Simulation summary

At the r²SCAN on r²SCAN+rVV10 geometries level, a Cl atom (bonded to Mo; one of 2 alike) of intact adsorbed MoOCl4 on Ru(0001) with a quarter monolayer of atomic oxygen adsorbed at hcp hollows in a (2×2) arrangement (coverage = 0.99/nm2) (remark: at best metastable, as a reacted form is lower) shows a Bader charge on Cl in the ground state of -0.47 e, a Bader charge on core-ionised Cl, counting the hole's positive charge of 0.06 e, a gain in QTAIM electron population of the adsorbate due to the core hole (exaggerates the charge transfer) of 0.72 and an initial-state Cl 2p3/2 CLS range over like atoms (max − min) of 0.07 eV.
According to PBE0-D3(BJ)//ωB97X-D3(BJ), the reaction ZnHF(g) → ZnF(g) + H(g) (remark: not checked against measurements) has a BDE at 0 K of 3.31 eV.
At the r2SCAN meta-GGA level, a Ge dangling bond (backed by two Ge and one O) near the interface of HfO2 on Ge(001) (0.4 Å into the Ge from interface 2, the lower (001) face of Ge against HfO2, total charge 0, reaction: Ge• + H2 → Ge-H + H) (remark: one path at one site in one model; the released atom ends up bonded, not free; more than one step, with one saddle converged; not checked against measurements) shows an apparent reaction barrier measured from the isolated neutral dangling bond and gaseous H2 of 0.81 eV.
At the r2SCAN meta-GGA level, a substrate-free layer, 0.64 nm thick, parallel to the (110) plane of Al1 Ir1 (#221) (number of atomic layers: 3, T: 300 K, transport axis: [001]) (remark: not checked against measurements) shows a ballistic-limit G/W of 8.76 G₀/nm, a specific ballistic conductance G_b/A of 1.07 ×10¹⁵ S/m², a per-area ballistic conductance ratio (G/A)/(G/A)_bulk of 3.32 and a conductivity relative to bulk at the same constant relaxation time of 2.82.
At the B2GP-PLYP-D3(BJ)//ωB97X-D3(BJ) level, the breakup of a free Bi(OH) molecule into atomic bismuth and OH⁻ on electron capture (remark: not checked against measurements) shows a thermodynamic energy threshold E_thr at 0 K of 1.01 eV.
According to ωB97M-V//ωB97X-D3(BJ), the gas-phase dissociation AlBr3(PMe3)⁺ → AlBr3 + PMe3⁺ (remark: not checked against measurements) has a dissociation energy D_0 of 0.34 eV.
According to HSE06 on r²SCAN+rVV10 geometries, polar orthorhombic ZrO2 with C substituting for 3.12% of the cations (stress-free, single Zr31CO64 special quasirandom structure, lowest-barrier path found without constraints for polarization reversal in 32 formula units) (remark: not checked against measurements) has a ΔE_sw (switching barrier) of 56.9 meV per formula unit.
At the r2SCAN meta-GGA level, a freestanding NW (wire axis ∥ [0001], D = 0.56 nm) of Pd2 Si1 (#189) (6 atoms/cell, cell formula Pd4Si2, 300 K, I ∥ wire axis) (remark: not checked against measurements; partly reconstructed from the ideal cut) shows a ballistic conductance G_b with E_F shifted by -0.2 eV of 3.96 G₀, a ballistic conductance G_b with E_F shifted by -0.1 eV of 4.00 G₀, a ballistic conductance G_b with E_F shifted by +0.1 eV of 4.93 G₀ and a ballistic conductance G_b with E_F shifted by +0.2 eV of 4.99 G₀.
At the HSE06 (relaxed in HSE06) level, an interstitial O2 molecule in amorphous In-Ga-Zn oxide (In:Ga:Zn = 1:4:1) (at a site beside a void where it rests at charge 0 as a triplet O2 molecule, with O bonded to no metal, and O bonded to In at 2.62 Å) (remark: a learned potential made the glass; not checked against measurements, and a related check on crystals missed; one site in one model) shows a transition level ε(−/2−) measured down from the CBM of 0.87 eV.
At the r²SCAN + Landauer transport level, fcc Cu Σ5 (310)[001] symmetric tilt grain boundary with C segregant (interstitial, 1.24 solute atoms/nm²) (remark: this method missed its lab check on pure metals' clean boundaries) shows a change in specific resistance relative to the clean grain boundary of 0.148 fΩ m², an area-normalized resistance of 0.301 fΩ m², a mean probability of electron backscattering at the interface of 25.7 % and an area-normalized Landauer conductance of 0.8516 ×10¹⁵ S/m².
According to PBEsol ΔSCF on r²SCAN+rVV10 geometries, an O atom (bonded to C; one of 3 alike) of intact adsorbed Mo(CO)6 on bare RuAl(110) (coverage 1.00 per nm²) (remark: not checked against measurements; at best metastable, as a reacted form is lower; a charge-transfer final state, so the main line may lie higher) has an O 1s XPS chemical shift (work function of the adsorbate-free surface added) from O bound to C in gas-phase molybdenum hexacarbonyl of -2.45 eV.
At the r2SCAN meta-GGA level, a Si dangling bond (backed by two N and one O) near the interface of SiO2 on Si3N4 (0.7 Å into the amorphous Si3N4 from interface 2, total charge 0, reaction: Si-H → bare Si + H on a nearby anion) (remark: one path at one site in one model; not checked against measurements) shows a reaction energy of 0.67 eV.
At the r²SCAN on r²SCAN+rVV10 geometries level, reacted ClF3 (split into ClF (on O) and 2 × F (on Zr)) on hydroxylated monoclinic ZrO2(-111) surface (4.5 bridging OH/nm²) (coverage = 0.75/nm2) (remark: other products may be lower) shows an E_vac(with adsorbate) − E_vac(without adsorbate) of 0.75 eV.
At the LAK + Boltzmann transport with a constant mean free path level, C1 Mo3 Re2 (#213) (cell and coordinates from the r²SCAN meta-GGA) (remark: the same calculation in r2SCAN missed its lab check) shows a single-band carrier concentration at 295 K from the absolute value of the mean R_H of 28.1 ×10²² cm⁻³ and a μ_H(295 K) per nm of mean free path of 0.115 cm2/V·s.
According to RPBE on rescaled rev-vdW-DF2 geometries, Sc-doped Mo(110) (one substitutional dopant, site 4.4 Å below the surface) (remark: the same calculation in rev-vdW-DF2 missed its lab check on pure metals) has a substitution energy of Sc for Mo relative to bulk Sc and bulk Mo of -0.08 eV.
At the r²SCAN+SOC level, filled Re3B-type V3PN (remark: not checked against measurements) shows an a-axis ρ₀λ figure of merit in the constant-mean-free-path approximation of 9.88 ×10⁻¹⁶ Ω m², a ρ₀λ product along b (constant mean free path approximation) of 17.5 ×10⁻¹⁶ Ω m², a c-axis ρ₀λ figure of merit in the constant-mean-free-path approximation of 9.93 ×10⁻¹⁶ Ω m² and an orientation-averaged ρ₀λ figure of merit in the constant-mean-free-path approximation of 11.6 ×10⁻¹⁶ Ω m².